Simulation summary

Formula  Space group  Case  experiment  Functional  Remark  Electron affinity χ [eV]
2H-WSSe  -  nanosheet, 3-layer slab  -  PBE+D3(BJ)  doubtful  3.3
Li2CaSiO4  #121  (100) slab, t_film = 10.1 Å  -  HSE06@PBE  doubtful: the cell may not be fully relaxed  2.6
HfO2  P42/nmc  (100) surface, 10.8 Å film  HfO2 (phase not stated): electron affinity 2.7 eV  DFT (PBE)  -  2.0
O1-NiO2  -  nanosheet, 3-layer slab  -  DFT-LDA  -  7.4